Computed values

With harmonic transition-state theory on RPBE//rev-vdW-DF2, we obtain for the step Al(N(CH3)2)L* → AlL* + N(CH3)2* (L = N,N'-dimethylacetamidinate) on Al/Rh-terminated RhAl(110) (Me-amd: N,N'-dimethylacetamidinate) a log10(k_1/s⁻¹), forward step, T = 200 °C of 4.1, a log10(k_1/s⁻¹), forward step, T = 300 °C of 5.7, a log10(k_1/s⁻¹), forward step, T = 400 °C of 6.8 and a base-10 logarithm of the per-site reverse rate constant in s⁻¹ at 300 °C and unit coverages of 7.5.

With harmonic transition-state theory on r2SCAN+rVV10//rev-vdW-DF2, we obtain for the reaction CH3C(C)CC(CH)CH3* → CH3C(C)CCCH3* + CH* on Ru(10-11) (remark: the same calculation in rev-vdW-DF2 missed its lab check on barriers) a log10(k_1/s⁻¹), forward step, T = 200 °C of 6.7, a log10(k_1/s⁻¹), forward step, T = 300 °C of 7.8, a log10(k_1/s⁻¹), forward step, T = 400 °C of 8.6 and a base-10 logarithm of the per-site reverse rate constant in s⁻¹ at 300 °C and unit coverages of -0.8.

With harmonic transition-state theory on r2SCAN+rVV10//rev-vdW-DF2, we obtain for the reaction ring-C5* → CCCCC* on Ir(211) (ring-C5: a ring of bare carbon atoms) (remark: the same calculation in rev-vdW-DF2 missed its lab check on barriers) a log10(k_1/s⁻¹), forward step, T = 200 °C of 7.0, a log10(k_1/s⁻¹), forward step, T = 300 °C of 8.1, a log10(k_1/s⁻¹), forward step, T = 400 °C of 8.9 and a log10 of the reverse rate coefficient in s⁻¹ at 300 °C of -6.1.

Calculations on CH3N(CH3)CH2CH2NCH3* → CH3N(CH3)CH2CHNCH3* + H* on Ni/Si-terminated NiSi(111) with harmonic transition-state theory on RPBE//rev-vdW-DF2 yield a log10(k_1/s⁻¹), forward step, T = 200 °C of 0.7, a log10(k_1/s⁻¹), forward step, T = 300 °C of 2.9, a log10(k_1/s⁻¹), forward step, T = 400 °C of 4.4 and a base-10 logarithm of the per-site reverse rate constant in s⁻¹ at 300 °C and unit coverages of -0.5.

With harmonic transition-state theory on optB88-vdW//rev-vdW-DF2, we obtain for the dissociation of adsorbed BHBr into adsorbed BH and Br on Mo(321) (remark: the same calculation in rev-vdW-DF2 missed its lab check on barriers) a log10(k_1/s⁻¹), forward step, T = 200 °C of 11.4, a log10(k_1/s⁻¹), forward step, T = 300 °C of 11.6, a log10(k_1/s⁻¹), forward step, T = 400 °C of 11.8 and a base-10 logarithm of the per-site reverse rate constant in s⁻¹ at 300 °C and unit coverages of -3.0.

With harmonic transition-state theory on optB88-vdW//rev-vdW-DF2, we obtain for CH3CH(CH)CH3* → CH3CH(C)CH3* + H* on Al/Ni-terminated NiAl(110) (remark: the same calculation in rev-vdW-DF2 missed its lab check on barriers) a log10(k_1/s⁻¹), forward step, T = 200 °C of 10.1, a log10(k_1/s⁻¹), forward step, T = 300 °C of 10.7, a log10(k_1/s⁻¹), forward step, T = 400 °C of 11.1 and a base-10 logarithm of the per-site reverse rate constant in s⁻¹ at 300 °C and unit coverages of 7.4.

With harmonic transition-state theory on r2SCAN+rVV10//rev-vdW-DF2, we obtain for the reaction MoO(NH2)Cl2* + H* → MoO(NH2)Cl* + HCl* on Mo/N-terminated β-Mo2N(001) (remark: the same calculation in rev-vdW-DF2 missed its lab check on barriers; the program warned about an electronic state; only an estimate, as no saddle converged) a log10(k_f/s⁻¹) at 200 °C, per site at unit coverages of -15.4, a log10(k_f/s⁻¹) at 300 °C, per site at unit coverages of -10.1, a log10(k_f/s⁻¹) at 400 °C, per site at unit coverages of -6.4 and a base-10 logarithm of the per-site reverse rate constant in s⁻¹ at 300 °C and unit coverages of 8.6.

Calculations on the dissociation of adsorbed CH3C(O)CHC(O)CH2O into adsorbed CH3C(O)CHC(CH2)O and O on Cu(111) with harmonic transition-state theory on rev-vdW-DF2 (remark: this method missed its lab check on barriers) yield a log10(k_1/s⁻¹), forward step, T = 200 °C of 3.1, a log10(k_1/s⁻¹), forward step, T = 300 °C of 4.8, a log10(k_1/s⁻¹), forward step, T = 400 °C of 6.0 and a base-10 logarithm of the per-site reverse rate constant in s⁻¹ at 300 °C and unit coverages of 5.6.

Calculations on the reaction Rh(CH2CHCH2)3* → Rh(CH2CHCH2)2* + CH2CHCH2* on Rh(211) with harmonic transition-state theory on optB88-vdW//rev-vdW-DF2 (remark: the same calculation in rev-vdW-DF2 missed its lab check on barriers; it probably has a faster way to split; DFT didn't follow the whole path) yield a log10(k_1/s⁻¹), forward step, T = 200 °C of 10.1, a log10(k_1/s⁻¹), forward step, T = 300 °C of 10.5, a log10(k_1/s⁻¹), forward step, T = 400 °C of 10.7, a base-10 logarithm of the per-site reverse rate constant in s⁻¹ at 300 °C and unit coverages of -1.6 and a base-10 logarithm of the reactive sticking coefficient at 300 °C of 0.0.

Calculations on the reaction CH2NC* → CH2* + CN* on Si-terminated MnP-type RhSi(011) (axes b < a < c) with harmonic transition-state theory on RPBE//rev-vdW-DF2 yield a log10(k_1/s⁻¹), forward step, T = 200 °C of 1.0, a log10(k_1/s⁻¹), forward step, T = 300 °C of 3.4, a log10(k_1/s⁻¹), forward step, T = 400 °C of 5.0 and a base-10 logarithm of the per-site reverse rate constant in s⁻¹ at 300 °C and unit coverages of 0.9.

Calculations on breakdown of CoH(PF3)3 already adsorbed on Co/Si-terminated CoSi(100) into CoH(PF3)2* and PF3* with harmonic transition-state theory on RPBE//rev-vdW-DF2 yield a log10(k_1/s⁻¹), forward step, T = 200 °C of 8.9, a log10(k_1/s⁻¹), forward step, T = 300 °C of 9.5, a log10(k_1/s⁻¹), forward step, T = 400 °C of 10.0 and a base-10 logarithm of the per-site reverse rate constant in s⁻¹ at 300 °C and unit coverages of -2.3.

Calculations on the reaction OH* → H* + O* on Al/Co-terminated CoAl(110) with harmonic transition-state theory on RPBE//rev-vdW-DF2 yield a log10(k_1/s⁻¹), forward step, T = 200 °C of 5.9, a log10(k_1/s⁻¹), forward step, T = 300 °C of 7.2, a log10(k_1/s⁻¹), forward step, T = 400 °C of 8.1 and a base-10 logarithm of the per-site reverse rate constant in s⁻¹ at 300 °C and unit coverages of 0.8.

With harmonic transition-state theory on r2SCAN+rVV10//rev-vdW-DF2, we obtain for the reaction MoH2* + H* → MoH* + H2* on Si-terminated tetragonal MoSi2(112) (remark: the same calculation in rev-vdW-DF2 missed its lab check on barriers; probably too high; only an estimate, as no saddle converged) a log10(k_f/s⁻¹) at 200 °C, per site at unit coverages of 3.7, a log10(k_f/s⁻¹) at 300 °C, per site at unit coverages of 6.0, a log10(k_f/s⁻¹) at 400 °C, per site at unit coverages of 7.5 and a base-10 logarithm of the per-site reverse rate constant in s⁻¹ at 300 °C and unit coverages of 12.4.

With harmonic transition-state theory on optB88-vdW//rev-vdW-DF2, we obtain for the dissociation of adsorbed Ta(NH)F5 to adsorbed TaF5 and NH on N-terminated ε-TaN(10-11) (remark: the same calculation in rev-vdW-DF2 missed its lab check on barriers; the barrier may be far too high, as the path may not begin at the reactant's lowest pose) a log10(k_1/s⁻¹), forward step, T = 200 °C of 6.2, a log10(k_1/s⁻¹), forward step, T = 300 °C of 7.4, a log10(k_1/s⁻¹), forward step, T = 400 °C of 8.3 and a base-10 logarithm of the per-site reverse rate constant in s⁻¹ at 300 °C and unit coverages of 1.2.

Calculations on H atom transfer from adsorbed AlH(CH3)2I to the Al-terminated θ-CuAl2(001) surface, leaving Al(CH3)2I* with harmonic transition-state theory on rev-vdW-DF2 (remark: this method missed its lab check on barriers) yield a log10(k_1/s⁻¹), forward step, T = 200 °C of 8.7, a log10(k_1/s⁻¹), forward step, T = 300 °C of 9.3, a log10(k_1/s⁻¹), forward step, T = 400 °C of 9.8 and a base-10 logarithm of the per-site reverse rate constant in s⁻¹ at 300 °C and unit coverages of 10.5.

Calculations on the reaction cyclo[CCCH2CHCHCHCHCH2]* → cyclo[CCCH2CHCHCHCHCH]* + H* on Al/Ir-terminated IrAl(110) with harmonic transition-state theory on rev-vdW-DF2 (remark: this method missed its lab check on barriers) yield a log10(k_1/s⁻¹), forward step, T = 200 °C of -2.7, a log10(k_1/s⁻¹), forward step, T = 300 °C of 0.1, a log10(k_1/s⁻¹), forward step, T = 400 °C of 2.2 and a base-10 logarithm of the per-site reverse rate constant in s⁻¹ at 300 °C and unit coverages of -0.3.

Calculations on dissociation of adsorbed SiCl3 into adsorbed SiCl2 and an adsorbed Cl atom on Ni-terminated δ-Ni2Si(100) (axes b < a < c) with harmonic transition-state theory on optB88-vdW//rev-vdW-DF2 (remark: the same calculation in rev-vdW-DF2 missed its lab check on barriers) yield a log10(k_1/s⁻¹), forward step, T = 200 °C of 8.7, a log10(k_1/s⁻¹), forward step, T = 300 °C of 9.3, a log10(k_1/s⁻¹), forward step, T = 400 °C of 9.8 and a base-10 logarithm of the per-site reverse rate constant in s⁻¹ at 300 °C and unit coverages of 8.6.

Calculations on the reaction Ti(CH3)2Cp2* → Ti(CH3)Cp2* + CH3* on Al-terminated Al3Ti(110) with harmonic transition-state theory on RPBE//rev-vdW-DF2 (remark: it probably has a faster way to split; an earlier saddle may be higher; the reactant is unbound in this method, so this means little) yield a log10(k_1/s⁻¹), forward step, T = 200 °C of 11.4, a log10(k_1/s⁻¹), forward step, T = 300 °C of 11.8 and a log10(k_1/s⁻¹), forward step, T = 400 °C of 12.0.

With harmonic transition-state theory on optB88-vdW//rev-vdW-DF2, we obtain for Al(C2H5)F2(ads) → Al(C2H5)F(ads) + F(ads) on Al-terminated RuAl(100) (remark: the same calculation in rev-vdW-DF2 missed its lab check on barriers) a log10(k_1/s⁻¹), forward step, T = 200 °C of 2.2, a log10(k_1/s⁻¹), forward step, T = 300 °C of 4.2, a log10(k_1/s⁻¹), forward step, T = 400 °C of 5.5, a base-10 logarithm of the per-site reverse rate constant in s⁻¹ at 300 °C and unit coverages of 10.3 and a base-10 logarithm of the reactive sticking coefficient at 300 °C of 0.0.

Calculations on the dissociation of adsorbed CHCHCHCHCHC into adsorbed CHCHCCHCHC and H on Co(0001) with harmonic transition-state theory on rev-vdW-DF2 (remark: this method missed its lab check on barriers) yield a log10(k_1/s⁻¹), forward step, T = 200 °C of 7.4, a log10(k_1/s⁻¹), forward step, T = 300 °C of 8.5, a log10(k_1/s⁻¹), forward step, T = 400 °C of 9.3 and a base-10 logarithm of the per-site reverse rate constant in s⁻¹ at 300 °C and unit coverages of 7.6.

Calculations on SiH4* → SiH3* + H* on Si-terminated C54-TiSi2(111) with 8.8 Br/nm² preadsorbed (1.36 nm² cell) with harmonic transition-state theory on rev-vdW-DF2 (remark: this method missed its lab check on clean surfaces' barriers; the surface itself rearranges; the layer rearranges into a lower form than its reference; the layer has a lower arrangement that the search missed; the barrier may be too high, as the path starts above the reactants' lowest state; counts from the reactant's rearranged layer; the top may be too high, as its layer is in a higher form than the reactant's; the search may have missed a lower arrangement of the layer; may include a further rebuilding of the surface; the layer is metastable) yield a log10(k_1/s⁻¹), forward step, T = 200 °C of -2.2, a log10(k_1/s⁻¹), forward step, T = 300 °C of 0.0 and a log10(k_1/s⁻¹), forward step, T = 400 °C of 1.6.

With harmonic transition-state theory on RPBE//rev-vdW-DF2, we obtain for the reaction Ti(CH3NCH2)(N(CH3)2)2(Cp)* → Ti(N(CH3)2)2(Cp)* + CH3NCH2* on Al-terminated γ-TiAl(110) (remark: may include the slab's own magnetism; the program warned about an electronic state) a log10(k_1/s⁻¹), forward step, T = 200 °C of 5.9, a log10(k_1/s⁻¹), forward step, T = 300 °C of 6.9, a log10(k_1/s⁻¹), forward step, T = 400 °C of 7.6 and a base-10 logarithm of the per-site reverse rate constant in s⁻¹ at 300 °C and unit coverages of -0.3.

Calculations on the Mo(C6H6)* ⟶ Mo* + C6H6* dissociation on the Si-terminated (110) facet of Mo3Si with harmonic transition-state theory on r2SCAN+rVV10//rev-vdW-DF2 (remark: the same calculation in rev-vdW-DF2 missed its lab check on barriers; a much lower path may exist; DFT didn't follow the whole path) yield a log10(k_1/s⁻¹), forward step, T = 200 °C of -16.2, a log10(k_1/s⁻¹), forward step, T = 300 °C of -11.4, a log10(k_1/s⁻¹), forward step, T = 400 °C of -8.0 and a base-10 logarithm of the per-site reverse rate constant in s⁻¹ at 300 °C and unit coverages of 4.4.

Calculations on the reaction Al(CH3)Cl* → Al(CH3)* + Cl* on W(110) with harmonic transition-state theory on optB88-vdW//rev-vdW-DF2 (remark: the same calculation in rev-vdW-DF2 missed its lab check on barriers; a bond is so stretched that an adsorbate may be little more than its pieces) yield a log10(k_1/s⁻¹), forward step, T = 200 °C of 12.3, a log10(k_1/s⁻¹), forward step, T = 300 °C of 12.3 and a log10(k_1/s⁻¹), forward step, T = 400 °C of 12.4.

Calculations on the reaction SiH2Cl* → SiHCl* + H* on Ru/Si-terminated CsCl-type RuSi(110) with harmonic transition-state theory on r2SCAN+rVV10//rev-vdW-DF2 (remark: the same calculation in rev-vdW-DF2 missed its lab check on barriers) yield a log10(k_1/s⁻¹), forward step, T = 200 °C of 7.5, a log10(k_1/s⁻¹), forward step, T = 300 °C of 8.6, a log10(k_1/s⁻¹), forward step, T = 400 °C of 9.4 and a base-10 logarithm of the per-site reverse rate constant in s⁻¹ at 300 °C and unit coverages of 10.3.

Calculations on CH3CHCH2(ads) → CH3CHCH(ads) + H(ads) on Si-terminated NbSi2(10-12) with harmonic transition-state theory on r2SCAN+rVV10//rev-vdW-DF2 (remark: the same calculation in rev-vdW-DF2 missed its lab check on barriers) yield a log10(k_1/s⁻¹), forward step, T = 200 °C of 4.5, a log10(k_1/s⁻¹), forward step, T = 300 °C of 6.1, a log10(k_1/s⁻¹), forward step, T = 400 °C of 7.1, a base-10 logarithm of the per-site reverse rate constant in s⁻¹ at 300 °C and unit coverages of 2.6 and a base-10 logarithm of the reactive sticking coefficient at 300 °C of -1.1.

With harmonic transition-state theory on r2SCAN+rVV10//rev-vdW-DF2, we obtain for splitting of adsorbed cyclo[CH(SiH)CHCHCHCH] into adsorbed Cp and adsorbed SiH on the Si-terminated (10-12) facet of TaSi2 (remark: the same calculation in rev-vdW-DF2 missed its lab check on barriers) a log10(k_1/s⁻¹), forward step, T = 200 °C of 6.8, a log10(k_1/s⁻¹), forward step, T = 300 °C of 8.2, a log10(k_1/s⁻¹), forward step, T = 400 °C of 9.2 and a base-10 logarithm of the per-site reverse rate constant in s⁻¹ at 300 °C and unit coverages of 6.9.